interstitial H in amorphous In-Ge oxide (In:Ge = 5:1), 155-atom sample no. 1 by HSE06 + transition-state theory with r2SCAN prefactors (remark: a learned potential made the glass; the activation energy is too high, to judge by measurements on In-Ga-Zn oxides) -> log10(D [cm²/s]) (q = +1, T = 100 °C) -12.7, log10(D [cm²/s]) (q = +1, T = 200 °C) -10.4, log10(D [cm²/s]) (q = +1, T = 300 °C) -9.0, log10(D [cm²/s]) (q = +1, T = 400 °C) -8.0
bare GaN(10-10), reaction ZnEt2 → ZnEt* + Et* (dissociative adsorption), A_cell = 0.99 nm² by r2SCAN+rVV10 (remark: not checked against measurements) -> final-state energy referenced to the separated reactants -2.80 eV, E_product − E_separated reactants at the lowest-energy site found -2.89 eV
the aqueous cleavage of the Si-N bond of Si(NHSiH3)2(NH2)-NH2 (a cluster model of silicon nitride) by H2PO4⁻, 3 further explicit waters, etchant at 1 mol/L, associative path by LC-ωPBE-D3(BJ)/SMD//B3LYP-D4 (remark: this method missed its lab check; ωB97M-V's Si-N barriers are far below those from measured etch rates) -> effective activation Gibbs energy at 25 °C (maximum rise above the lowest preceding minimum, reactants included) 25.5 kJ mol⁻¹, common logarithm of the transition-state theory (TST) rate per bond per second in 1 molar etchant at 25 °C 8.3
bare β-Ga2O3(010), Ga atom (in C2H6Ga; bonded to 2 C, and to 2 O of the surface) of reacted GaMe3 (split into C2H6Ga (on O) and CH3 (on Ga)), coverage 0.73 per nm² by r2SCAN+rVV10 (remark: the surface is metastable, as it has a lower form; other products may be lower) -> shortest Ga–C bond 1.94 angstrom, largest bonded Ga–C distance 1.97 angstrom, shortest Ga–O bond length to the surface 1.92 angstrom, longest Ga–O bond length to the surface 2.00 angstrom, height above the topmost non-hydrogen atom of the adsorbate-free surface 1.5 angstrom
non-crystalline In-Zn oxide of metal composition In:Zn = 1:1, Zn atom (bonded to 4 O; 2.69 Å from the defect) at an O vacancy (charge +2; the missing O was bonded to 2 In and 2 Zn; nearest metals In at 2.4 Å, In at 2.7 Å, Zn at 2.7 Å, Zn at 2.7 Å and Zn at 2.7 Å) by LAK on r2SCAN geometries (remark: such values missed their lab check; a learned potential made the glass) -> ⁶⁷Zn NMR quadrupolar coupling parameter C_Q 25.3 MHz
wurtzite BeO in P6_3mc, #186, F–F defect pair (FO–FO), global-minimum configuration found for each charge state by HSE06 (remark: the pair may not be bound; not checked against measurements) -> lowest principal elastic dipole moment at charge +2 and EF = Ev (positive sign: defect expands the lattice) 3.3 eV, elastic dipole tensor, middle principal component, q = +2, EF at VBM, positive if the defect expands the lattice 3.7 eV, maximum eigenvalue of the elastic dipole tensor Pij for q = +2 and EF = E_VBM (positive = expansive) 15.9 eV
amorphous phase of In-Ga-Zn-O with 2:1:2 cation stoichiometry, Zn atom (bonded to 4 O; 3.60 Å from the defect) at an O vacancy holding one H (charge -1; as H on metal; the missing O was bonded to 2 In and 1 Ga; nearest metals Ga at 1.6 Å, In at 1.6 Å, In at 2.8 Å, Ga at 3.2 Å and Zn at 3.5 Å) by HSE06 on r2SCAN geometries (remark: such values missed their lab check; a learned potential made the glass; it may ionize in a larger cell; metals trap two of the electrons, and in HSE06 such forms are almost never as stable as charge +1) -> ⁶⁷Zn NMR quadrupolar coupling parameter C_Q -20.4 MHz
(2×1)-reconstructed silicon (100) surface with one bromine atom bonded to each dimer atom, one impact of a neutral 25 eV Cl atom, perpendicular incidence, path 0.93 Å from Br lying 2.1 Å above the top and 0.70 Å from Si lying at the top itself, slab temperature 0 K, depths referenced to the highest host atom, positive downward by r2SCAN molecular dynamics (remark: one trajectory, not a mean) -> net potential-energy increase ΔEp after 30.4 fs 4.03 eV, net potential-energy increase ΔEp after 37.9 fs 0.79 eV, net potential-energy increase ΔEp after 76.6 fs 6.18 eV, net potential-energy increase ΔEp after 209.7 fs 11.21 eV, net potential-energy increase ΔEp after 321 fs 10.12 eV, net potential-energy increase ΔEp after 429 fs 6.94 eV
Sn–O bond cleavage in Sn(CH3)(OH)2-OSn(OH)2CH3 (tin-oxo photoresist cluster model) by H2SO4 in aqueous solution, microsolvated by 3 additional H2O, c(preassociated etchant) = 1 mol/L, entering ligand first adds to the metal center by ωB97M-V/C-PCM//B3LYP-D4 (remark: this method missed its lab check; includes the metal's uptake of water; the metal may hold too few waters; forms with a further bridge, which can be much lower, were left out) -> ΔGRC relative to isolated reactants (T = 25 °C) -79.9 kJ mol⁻¹, Gibbs free energy of the first transition state (Sn-O bond formation) relative to the separated reactants at 25 °C -60.3 kJ mol⁻¹
non-crystalline In-Zn oxide of metal composition In:Zn = 2:1, O atom (bonded to 1 In and 3 Zn; 3.56 Å from the defect) at interstitial H (charge -1; as H on metal; nearest metals Zn at 1.7 Å, In at 1.9 Å, Zn at 2.8 Å, Zn at 3.0 Å and Zn at 3.4 Å) by r2SCAN (remark: such values missed their lab check; a learned potential made the glass; usually not the lowest form at this charge; includes a lasting rearrangement of the glass) -> nuclear quadrupole coupling constant C_Q of ¹⁷O 3.25 MHz, η (EFG) 0.15
gas-phase dissociative electron attachment e⁻ + TeCl(NHtBu) → Te(NHtBu)⁻ + Cl by r2SCAN-D4//ωB97X-D3(BJ) (remark: not checked against measurements) -> thermochemical threshold at 0 K 1.27 eV
the gas-phase oxidative addition IrCp + CH4 → IrH(CH3)Cp by r2SCAN-D4//ωB97X-D3(BJ) (remark: the same calculation in ωB97M-V missed its lab check on activation energies; DFT didn't confirm the whole path; strong spin-orbit coupling is left out) -> 298 K enthalpy of the transition structure for elementary step 2 of 2 on the singlet PES relative to infinitely separated reactants -39.7 kJ mol⁻¹
first intermediate on the reaction profile for Ti-O bond breaking in water with H3PO4 as the etchant (TiO2 represented by the TiF3-OTi(OH)3 cluster), 3 further explicit waters, etchant at 1 mol/L, a path on which the metal first binds the new group; at this point: with the bond whole and a new group other than water on the metal by ωB97M-V/SMD//B3LYP-D4 -> Ti-O WBO (bond to leaving group) 0.68
clean Ir(111), Mo atom (in Cl3Mo; bonded to 3 Cl, and to 3 Ir of the surface) of the adsorbed product of the step MoCl4* → MoCl3* + Cl* (earlier: MoCl5 dissociates at its bond to Cl), coverage = 0.98/nm2 by RPBE ΔSCF on r2SCAN+rVV10 geometries (remark: not checked against measurements; the product may have lower forms; less sure for a transition metal in a compound) -> Mo 3d5/2 core-level shift vs. Mo bonded to 6 C in gaseous molybdenum hexacarbonyl (adsorbate-free surface work function added) -0.79 eV
cubic SiC in F-43m, #216, substitutional Cu on the Si site at the Si core of a Lomer dislocation, Burgers vector 1/2⟨110⟩, line along ⟨110⟩, glide plane (001), core structure: 5/7 ring, one defect per 12.3 Å of line by dielectric-dependent r2SCAN hybrid on r2SCAN geometries (remark: the same calculation in r2SCAN missed its lab check in Si; the crystal between the cell's cores is strongly sheared) -> dislocation binding energy with the Fermi level at the middle of the band gap, positive if attractive, defect charge 0 in the bulk and -1 at the dislocation core 1.24 eV
cubic Y2O3, Zn atom occupying an Y lattice site (ZnY), charge +1, spin 1, on the Y site with 6 O at a mean 2.28 Å, about C2 symmetry, nucleus: O with 4 Y at 2.24 to 2.38 Å, 2.8 Å from the atom with the most spin, mean of 2 alike by r2SCAN on HSE06 geometries (remark: a lower, rearranged state exists; the sign means little, as η is near 1) -> nuclear quadrupole coupling constant of ¹⁷O -1.59 MHz